Simulation summary

## SnAl4C2Se in P-6m2, same cell size and shape as Sc4SnC2Se
rSCAN results
DOS within ~0.2 eV of EF: 0.195 states/eV per atom

## barium osmium phosphide Ba2OsP2 in I4/mmm, at 3 GPa
DFT (PBEsol) results
remark: doubtful: the average over energy may be far from the value at the Fermi level itself, and can even change the other way
DOS within ~0.2 eV of EF: 0.468 states/eV per atom
spin polarization ratio near the Fermi energy: -30.69 %

## Sc3RhPd2Ga3 in P-62m
HSE06 hybrid DFT results
DOS within ~0.2 eV of EF: 0.499 states/eV per atom

## Sr-Au-Sn compound SrAuSn2 in Cmcm
r2SCAN meta-GGA results
DOS within ~0.2 eV of EF: 0.313 states/eV per atom

## TaPCl in Cm, +2% biaxial strain in the (001) plane
rev-vdW-DF2 results
DOS within ~0.2 eV of EF: 0.347 states/eV per atom
E_strain: 6.388 meV per atom
avg. in-plane stress (+ = tension): 2.871 GPa

## La-Au-Al compound LaAu4Al3 in P4/mmm
DFT (PBEsol) results
DOS within ~0.2 eV of EF: 0.540 states/eV per atom

## hexagonal vanadium disilicide, +2% uniaxial deformation along [0001], cell otherwise fixed
DFT (PBEsol) results
DOS within ~0.2 eV of EF: 0.621 states/eV per atom
E_strain: 7.006 meV per atom
axial stress under uniaxial loading (tensile positive): 8.600 GPa

## Ta-Li compound Ta8Li in I4/mmm
DFT (PBEsol) results
DOS within ~0.2 eV of EF: 1.065 states/eV per atom

## La-Au-Cd-Ga compound LaAu2CdGa2 in P-3m1, uniaxial strain ∥ [0001]: +1.5%
DFT (PBEsol) results
DOS within ~0.2 eV of EF: 0.502 states/eV per atom
axial stress under uniaxial loading (tensile positive): 0.961 GPa

## W-Pd-Ni compound WPdNi6 in P4/mmm
LDA (VWN) results
DOS within ~0.2 eV of EF: 0.839 states/eV per atom

## Au-Ni-In-Sn compound AuNi2InSn4 in P-3m1, biaxial ε∥ = +1%, (11-20) plane
DFT (PBEsol) results
DOS within ~0.2 eV of EF: 0.421 states/eV per atom
E_strain: 1.699 meV per atom
avg. in-plane stress (+ = tension): 1.338 GPa

## Ge3S2Te4 in P3m1, biaxial ε∥ = +1%, (0001) plane
DFT-LDA results
DOS within ~0.2 eV of EF: 0.671 states/eV per atom